Relaxed structures from a DFT study of V on Si's site at the C core of the Lomer edge dislocation in SiC (F-43m)

They can include metastable forms and reference structures, such as a clean host or a free molecule. Learned potentials proposed many of the starting structures, and made any amorphous part.

The defect in the dipole's cell (C280Si279V, charge -1, net moment 2 μB), relaxed in r2SCAN:
560
Lattice="15.3561 -15.482 -1.5404 15.3562 15.482 1.5401 0 0 12.3218" pbc="T T T"
C 23.544 -3.767 -0.058
Si 15.322 -13.816 0
C 16.975 -12.722 0
C 13.926 -12.645 0
Si 15.75 -9.396 0
Si 18.83 -9.442 0
Si 12.738 -9.322 0
Si 9.729 -9.211 0
C 20.431 -8.357 0
C 14.277 -8.266 0
C 17.314 -8.304 0
C 8.187 -8.197 0
C 11.27 -8.209 0
Si 6.649 -5.164 0
Si 9.726 -5.164 0
Si 12.734 -5.074 0
Si 15.731 -4.989 0
Si 18.824 -4.946 0.001
Si 21.977 -4.884 -0.004
Si 25.111 -4.884 -0.004
C 8.188 -4.178 0
C 5.18 -4.06 0
C 11.195 -4.06 0
C 14.161 -3.907 0
C 17.209 -3.861 0.001
C 20.333 -3.791 0.003
C 26.755 -3.792 0.003
Si 7.039 -1.04 0
Si 9.337 -1.041 0
Si 4.181 -0.677 0
Si 12.194 -0.677 0
Si 1.133 -0.581 0.001
Si 15.242 -0.581 0.001
Si 18.341 -0.509 0.001
Si 28.747 -0.509 0.001
Si 21.506 -0.353 0.01
Si 25.583 -0.353 0.01
C 15.081 -14.9 1.541
Si 14.079 -11.561 1.541
Si 17.127 -11.63 1.541
C 18.762 -10.561 1.541
C 15.668 -10.487 1.541
C 12.678 -10.375 1.541
Si 8.188 -7.186 1.54
Si 11.272 -7.189 1.54
Si 14.288 -7.197 1.54
Si 17.328 -7.191 1.54
Si 20.438 -7.203 1.54
Si 23.544 -7.207 1.54
C 6.641 -6.178 1.54
C 9.734 -6.178 1.54
C 12.776 -6.12 1.54
C 15.786 -6.083 1.54
C 18.866 -6.076 1.54
C 21.986 -6.046 1.54
Si 8.188 -3.176 1.54
Si 5.253 -3.018 1.541
Si 11.122 -3.018 1.54
Si 14.033 -2.822 1.54
Si 17.078 -2.756 1.54
Si 20.226 -2.646 1.54
Si 26.863 -2.646 1.54
V 23.545 -2.442 1.541
C 6.773 -2.05 1.54
C 9.602 -2.05 1.54
C 3.937 -1.758 1.54
C 12.439 -1.759 1.54
C 15.448 -1.668 1.54
C 18.518 -1.605 1.54
C 28.569 -1.605 1.54
C 21.613 -1.403 1.54
C 25.475 -1.403 1.541
Si 6.238 1.436 1.54
Si 10.139 1.435 1.54
Si 3.053 1.6 1.54
Si 13.323 1.599 1.54
Si 16.41 1.666 1.54
Si 19.426 1.765 1.54
Si 27.662 1.765 1.54
Si 22.255 2.079 1.54
Si 24.832 2.079 1.54
C 8.185 2.408 1.54
C 4.783 2.655 1.54
C 11.592 2.655 1.54
C 14.756 2.76 1.54
C 17.805 2.837 1.54
C 20.699 3.047 1.54
C 26.388 3.047 1.54
C 23.544 3.32 1.54
Si 6.623 5.946 1.54
Si 9.752 5.946 1.54
Si 12.901 6.04 1.54
Si 15.981 6.086 1.54
Si 18.993 6.16 1.54
Si 22.002 6.271 1.54
C 8.188 7.106 1.54
C 11.3 7.125 1.54
C 14.417 7.177 1.54
C 17.454 7.216 1.54
C 20.461 7.273 1.54
Si 18.998 10.408 1.54
Si 12.908 10.536 1.541
Si 16.001 10.492 1.54
C 14.522 11.621 1.541
C 17.571 11.575 1.54
Si 15.319 -13.817 3.081
C 16.974 -12.723 3.081
C 13.925 -12.645 3.084
Si 15.75 -9.396 3.081
Si 18.83 -9.442 3.081
Si 12.738 -9.321 3.081
Si 9.729 -9.211 3.081
C 20.431 -8.357 3.081
C 14.276 -8.265 3.081
C 17.314 -8.304 3.081
C 8.187 -8.197 3.081
C 11.27 -8.209 3.081
Si 6.649 -5.164 3.081
Si 9.726 -5.164 3.081
Si 12.734 -5.074 3.081
Si 15.731 -4.989 3.081
Si 18.824 -4.946 3.08
Si 21.977 -4.884 3.085
Si 25.111 -4.884 3.085
C 8.188 -4.178 3.081
C 5.18 -4.06 3.081
C 11.195 -4.06 3.081
C 14.161 -3.907 3.081
C 17.209 -3.861 3.08
C 20.333 -3.791 3.078
C 23.544 -3.766 3.14
C 26.755 -3.791 3.078
Si 7.039 -1.04 3.081
Si 9.337 -1.041 3.081
Si 4.181 -0.677 3.081
Si 12.194 -0.677 3.081
Si 1.133 -0.58 3.08
Si 15.242 -0.581 3.08
Si 18.341 -0.509 3.08
Si 28.747 -0.509 3.08
Si 21.506 -0.353 3.07
Si 25.583 -0.352 3.071
C 5.901 0.377 3.081
C 10.475 0.376 3.081
C 2.806 0.517 3.081
C 13.569 0.516 3.081
C 16.651 0.582 3.081
C 19.731 0.695 3.091
C 27.356 0.695 3.091
C 22.719 1.064 3.081
C 24.368 1.063 3.08
Si 8.187 3.578 3.081
Si 4.91 3.762 3.081
Si 11.465 3.762 3.081
Si 14.604 3.852 3.081
Si 17.652 3.92 3.082
Si 20.608 4.096 3.081
Si 26.479 4.096 3.081
Si 23.544 4.282 3.081
C 6.597 4.782 3.081
C 9.777 4.781 3.081
C 12.969 4.921 3.081
C 16.063 4.995 3.081
C 19.053 5.107 3.081
C 22.013 5.267 3.081
C 25.074 5.267 3.081
Si 11.293 8.279 3.081
Si 14.404 8.29 3.081
Si 17.444 8.285 3.081
Si 20.459 8.293 3.081
C 9.746 9.436 3.081
C 12.865 9.405 3.081
C 15.945 9.398 3.081
C 18.955 9.362 3.081
Si 14.654 12.726 3.081
Si 17.699 12.66 3.081
C 16.284 13.814 3.081
C 15.07 -14.904 4.621
Si 14.078 -11.562 4.622
Si 17.126 -11.63 4.621
C 18.761 -10.561 4.621
C 15.667 -10.487 4.622
C 12.678 -10.375 4.621
Si 8.188 -7.186 4.621
Si 11.272 -7.189 4.621
Si 14.287 -7.197 4.621
Si 17.327 -7.192 4.621
Si 20.435 -7.208 4.624
Si 23.544 -7.21 4.623
C 6.641 -6.178 4.621
C 9.734 -6.178 4.621
C 12.777 -6.12 4.621
C 15.786 -6.083 4.621
C 18.865 -6.077 4.621
C 21.979 -6.052 4.627
Si 8.188 -3.176 4.621
Si 5.251 -3.018 4.621
Si 11.124 -3.018 4.621
Si 14.04 -2.822 4.62
Si 17.096 -2.758 4.619
Si 20.257 -2.668 4.614
Si 26.831 -2.668 4.614
Si 23.544 -2.557 4.607
C 6.772 -2.05 4.621
C 9.603 -2.05 4.621
C 3.932 -1.759 4.621
C 12.443 -1.759 4.621
C 15.46 -1.669 4.62
C 18.553 -1.609 4.619
C 28.534 -1.609 4.619
C 21.761 -1.477 4.615
C 25.327 -1.478 4.615
Si 6.237 1.436 4.621
Si 10.139 1.435 4.621
Si 3.051 1.599 4.621
Si 13.324 1.599 4.621
Si 16.412 1.665 4.622
Si 19.427 1.766 4.624
Si 27.661 1.766 4.624
Si 22.254 2.08 4.618
Si 24.833 2.079 4.618
C 8.185 2.408 4.621
C 4.782 2.655 4.621
C 11.593 2.655 4.621
C 14.758 2.759 4.621
C 17.806 2.837 4.624
C 20.699 3.048 4.622
C 26.388 3.047 4.622
C 23.544 3.319 4.621
Si 6.623 5.946 4.621
Si 9.752 5.946 4.621
Si 12.901 6.04 4.621
Si 15.981 6.086 4.621
Si 18.993 6.161 4.621
Si 22.002 6.271 4.621
C 8.188 7.106 4.622
C 11.3 7.125 4.622
C 14.417 7.177 4.621
C 17.455 7.217 4.621
C 20.461 7.273 4.621
Si 18.998 10.408 4.621
Si 12.908 10.536 4.62
Si 16.001 10.493 4.621
C 14.523 11.621 4.62
C 17.571 11.575 4.621
Si 15.315 -13.82 6.161
C 16.97 -12.724 6.161
C 13.919 -12.65 6.161
Si 15.75 -9.395 6.161
Si 18.829 -9.444 6.162
Si 12.738 -9.321 6.161
Si 9.729 -9.21 6.161
C 20.429 -8.359 6.163
C 14.277 -8.265 6.161
C 17.314 -8.304 6.161
C 8.187 -8.196 6.161
C 11.27 -8.209 6.161
Si 6.649 -5.163 6.161
Si 9.726 -5.163 6.161
Si 12.735 -5.073 6.161
Si 15.733 -4.989 6.161
Si 18.823 -4.948 6.16
Si 21.968 -4.883 6.159
Si 25.12 -4.884 6.159
C 8.188 -4.178 6.161
C 5.179 -4.06 6.161
C 11.196 -4.06 6.161
C 14.163 -3.907 6.161
C 17.214 -3.86 6.161
C 20.339 -3.792 6.16
C 26.749 -3.792 6.16
C 23.544 -3.695 6.17
Si 7.038 -1.04 6.161
Si 9.337 -1.04 6.161
Si 4.178 -0.677 6.161
Si 12.198 -0.678 6.161
Si 1.126 -0.582 6.161
Si 15.25 -0.583 6.161
Si 18.356 -0.516 6.16
Si 28.732 -0.516 6.16
Si 21.551 -0.37 6.156
Si 25.537 -0.37 6.156
C 5.899 0.376 6.161
C 10.477 0.375 6.161
C 2.801 0.515 6.161
C 13.574 0.515 6.161
C 16.661 0.578 6.161
C 19.756 0.677 6.161
C 27.331 0.677 6.161
C 22.724 1.066 6.161
C 24.363 1.066 6.161
Si 8.187 3.577 6.161
Si 4.909 3.762 6.161
Si 11.466 3.761 6.161
Si 14.606 3.851 6.162
Si 17.654 3.92 6.163
Si 20.609 4.097 6.161
Si 26.478 4.097 6.161
Si 23.544 4.282 6.161
C 6.596 4.781 6.162
C 9.778 4.78 6.162
C 12.97 4.92 6.162
C 16.064 4.995 6.162
C 19.053 5.108 6.162
C 22.014 5.268 6.162
C 25.074 5.268 6.161
Si 11.296 8.274 6.164
Si 14.404 8.29 6.161
Si 17.444 8.285 6.161
Si 20.459 8.293 6.161
C 9.753 9.43 6.168
C 12.866 9.405 6.161
C 15.945 9.399 6.161
C 18.955 9.362 6.161
Si 14.636 12.724 6.159
Si 17.692 12.66 6.161
C 16.271 13.813 6.16
C 15.07 -14.904 7.701
Si 14.077 -11.562 7.7
Si 17.125 -11.631 7.701
C 18.76 -10.563 7.701
C 15.667 -10.487 7.7
C 12.678 -10.375 7.701
Si 8.188 -7.185 7.702
Si 11.272 -7.189 7.701
Si 14.288 -7.197 7.701
Si 17.327 -7.192 7.701
Si 20.436 -7.206 7.701
Si 23.544 -7.209 7.701
C 6.641 -6.177 7.702
C 9.734 -6.177 7.701
C 12.777 -6.119 7.701
C 15.787 -6.083 7.701
C 18.867 -6.076 7.701
C 21.988 -6.04 7.701
Si 8.188 -3.176 7.701
Si 5.25 -3.017 7.701
Si 11.125 -3.018 7.701
Si 14.041 -2.822 7.701
Si 17.098 -2.759 7.701
Si 20.259 -2.669 7.701
Si 26.829 -2.669 7.701
Si 23.544 -2.543 7.701
C 6.772 -2.05 7.701
C 9.603 -2.05 7.701
C 3.931 -1.759 7.701
C 12.445 -1.759 7.701
C 15.463 -1.67 7.701
C 18.558 -1.611 7.701
C 28.529 -1.611 7.701
C 21.771 -1.481 7.701
C 25.317 -1.481 7.701
Si 6.235 1.435 7.701
Si 10.141 1.434 7.701
Si 3.049 1.598 7.701
Si 13.327 1.598 7.701
Si 16.417 1.662 7.701
Si 19.437 1.757 7.701
Si 27.65 1.757 7.701
Si 22.255 2.08 7.701
Si 24.833 2.08 7.701
C 8.185 2.407 7.701
C 4.781 2.654 7.701
C 11.594 2.654 7.701
C 14.761 2.757 7.701
C 17.813 2.832 7.701
C 20.701 3.047 7.701
C 26.387 3.047 7.701
C 23.544 3.319 7.701
Si 6.622 5.944 7.702
Si 9.753 5.944 7.702
Si 12.902 6.038 7.702
Si 15.981 6.086 7.702
Si 18.993 6.161 7.701
Si 22.003 6.272 7.701
C 8.187 7.105 7.703
C 11.302 7.122 7.703
C 14.417 7.177 7.702
C 17.455 7.217 7.702
C 20.461 7.273 7.702
Si 18.996 10.409 7.701
Si 12.908 10.533 7.7
Si 15.998 10.493 7.701
C 14.517 11.622 7.701
C 17.568 11.575 7.701
Si 15.319 -13.817 9.241
C 16.973 -12.723 9.241
C 13.925 -12.645 9.238
Si 15.75 -9.396 9.241
Si 18.829 -9.444 9.24
Si 12.738 -9.321 9.241
Si 9.729 -9.211 9.242
C 20.429 -8.359 9.239
C 14.277 -8.265 9.241
C 17.314 -8.305 9.241
C 8.187 -8.197 9.241
C 11.27 -8.209 9.241
Si 6.649 -5.163 9.242
Si 9.726 -5.163 9.242
Si 12.735 -5.073 9.242
Si 15.733 -4.989 9.242
Si 18.823 -4.948 9.243
Si 21.968 -4.883 9.243
Si 25.12 -4.884 9.243
C 8.188 -4.178 9.242
C 5.179 -4.06 9.242
C 11.196 -4.06 9.242
C 14.163 -3.907 9.242
C 17.214 -3.86 9.242
C 20.339 -3.792 9.242
C 26.749 -3.792 9.242
C 23.544 -3.695 9.232
Si 7.038 -1.04 9.242
Si 9.337 -1.04 9.242
Si 4.178 -0.677 9.242
Si 12.198 -0.678 9.242
Si 1.126 -0.582 9.242
Si 15.25 -0.583 9.242
Si 18.356 -0.516 9.243
Si 28.732 -0.516 9.243
Si 21.551 -0.37 9.247
Si 25.536 -0.371 9.247
C 5.899 0.376 9.242
C 10.477 0.375 9.242
C 2.801 0.515 9.242
C 13.574 0.515 9.242
C 16.661 0.578 9.242
C 19.756 0.676 9.241
C 27.331 0.677 9.241
C 22.724 1.066 9.242
C 24.363 1.066 9.242
Si 8.187 3.576 9.241
Si 4.908 3.761 9.241
Si 11.467 3.76 9.241
Si 14.606 3.85 9.241
Si 17.654 3.92 9.24
Si 20.609 4.097 9.241
Si 26.478 4.097 9.241
Si 23.544 4.282 9.242
C 6.596 4.78 9.241
C 9.778 4.779 9.241
C 12.971 4.918 9.241
C 16.064 4.994 9.241
C 19.053 5.107 9.241
C 22.014 5.268 9.241
C 25.074 5.268 9.241
Si 11.295 8.276 9.242
Si 14.404 8.29 9.242
Si 17.443 8.285 9.241
Si 20.459 8.293 9.242
C 9.743 9.442 9.242
C 12.864 9.406 9.242
C 15.944 9.399 9.242
C 18.954 9.363 9.242
Si 14.633 12.723 9.242
Si 17.69 12.66 9.241
C 16.268 13.812 9.242
C 15.081 -14.9 10.781
Si 14.079 -11.562 10.781
Si 17.127 -11.63 10.781
C 18.762 -10.561 10.781
C 15.668 -10.487 10.781
C 12.678 -10.375 10.781
Si 8.188 -7.186 10.782
Si 11.272 -7.189 10.782
Si 14.287 -7.197 10.782
Si 17.327 -7.192 10.782
Si 20.435 -7.208 10.779
Si 23.544 -7.21 10.78
C 6.641 -6.178 10.782
C 9.734 -6.178 10.782
C 12.777 -6.12 10.782
C 15.786 -6.083 10.781
C 18.865 -6.077 10.781
C 21.979 -6.052 10.775
Si 8.188 -3.176 10.782
Si 5.251 -3.018 10.782
Si 11.124 -3.018 10.782
Si 14.04 -2.822 10.782
Si 17.096 -2.758 10.783
Si 20.258 -2.668 10.788
Si 26.83 -2.668 10.788
Si 23.544 -2.557 10.796
C 6.772 -2.05 10.782
C 9.603 -2.05 10.782
C 3.932 -1.759 10.782
C 12.443 -1.759 10.782
C 15.46 -1.669 10.782
C 18.553 -1.609 10.783
C 28.534 -1.609 10.783
C 21.761 -1.478 10.787
C 25.327 -1.478 10.788
Si 6.237 1.436 10.782
Si 10.14 1.434 10.782
Si 3.051 1.599 10.782
Si 13.325 1.598 10.782
Si 16.412 1.665 10.781
Si 19.427 1.766 10.779
Si 27.66 1.765 10.779
Si 22.254 2.08 10.785
Si 24.833 2.079 10.785
C 8.185 2.407 10.782
C 4.782 2.655 10.782
C 11.593 2.654 10.782
C 14.758 2.758 10.781
C 17.807 2.837 10.778
C 20.699 3.048 10.781
C 26.388 3.047 10.78
C 23.544 3.319 10.781
Si 6.622 5.944 10.781
Si 9.753 5.944 10.781
Si 12.902 6.038 10.781
Si 15.981 6.086 10.781
Si 18.993 6.161 10.781
Si 22.002 6.271 10.782
C 8.188 7.105 10.78
C 11.302 7.122 10.78
C 14.417 7.177 10.781
C 17.455 7.217 10.781
C 20.461 7.273 10.782
Si 18.996 10.409 10.782
Si 12.908 10.533 10.783
Si 15.998 10.493 10.782
C 14.517 11.622 10.782
C 17.568 11.575 10.782
C 5.901 0.377 12.322
C 10.475 0.376 12.322
C 2.806 0.517 12.322
C 13.57 0.516 12.322
C 16.651 0.582 12.322
C 19.732 0.695 12.312
C 27.356 0.695 12.312
C 22.719 1.064 12.322
C 24.368 1.064 12.322
Si 8.187 3.577 12.322
Si 4.909 3.762 12.322
Si 11.466 3.761 12.322
Si 14.604 3.852 12.322
Si 17.653 3.92 12.321
Si 20.608 4.096 12.322
Si 26.479 4.096 12.322
Si 23.544 4.282 12.322
C 6.597 4.781 12.322
C 9.778 4.78 12.322
C 12.969 4.92 12.322
C 16.063 4.995 12.321
C 19.053 5.107 12.322
C 22.013 5.267 12.322
C 25.074 5.267 12.322
Si 11.296 8.274 12.319
Si 14.404 8.29 12.322
Si 17.444 8.285 12.322
Si 20.459 8.293 12.322
C 9.753 9.43 12.315
C 12.866 9.405 12.322
C 15.945 9.398 12.322
C 18.954 9.362 12.322
Si 14.636 12.724 12.324
Si 17.692 12.66 12.322
C 16.271 13.813 12.323
